First-principles data

Crystal & Symmetry & System & Method & Remark & Result \\
\hline
FeCuO & P4/nmm & - & HSE06 hybrid DFT & not the ground state & density of states within about 0.2 eV of the Fermi energy 0.224 states/eV per atom; spin polarization near E$_{F}$ -47.27 %; largest single-site spin moment (m$_{max}$) 3.745 Bohr magnetons \\
NbAu$_{2}$ & P6/mmm & (11-20) slab, film thickness 4.6 Å & rev-vdW-DF2 & - & density of states within about 0.2 eV of the Fermi energy 1.274 states/eV per atom \\
BaMg$_{5}$Pt$_{2}$ & Immm & (010) slab, film thickness 12.2 Å & DFT-LDA & - & density of states within about 0.2 eV of the Fermi energy 0.570 states/eV per atom \\
TaAs2 & - & (101) film, about 10 Å thick, with Ge for the outermost As & DFT-LDA & - & density of states within about 0.2 eV of the Fermi energy 0.414 states/eV per atom \\
AgCu$_{2}$Al & Pmmn & - & r2SCAN+SOC & - & density of states within about 0.2 eV of the Fermi energy 0.316 states/eV per atom \\
Sr$_{3}$PdSn$_{3}$Bi$_{2}$ & P-62m & (10-10) slab, film thickness 14.1 Å & r2SCAN meta-GGA & - & density of states within about 0.2 eV of the Fermi energy 0.280 states/eV per atom \\
CaCoNiGe$_{2}$ & I-4m2 & (100) slab, film thickness 5.9 Å & r2SCAN meta-GGA & doubtful & density of states within about 0.2 eV of the Fermi energy 0.380 states/eV per atom; spin polarization near E$_{F}$ -5.94 %; largest single-site spin moment (m$_{max}$) 1.301 Bohr magnetons \\
RhBi$_{4}$ & P4/nbm & (110) slab, film thickness 13.3 Å & DFT (PBEsol) & doubtful & density of states within about 0.2 eV of the Fermi energy 0.479 states/eV per atom \\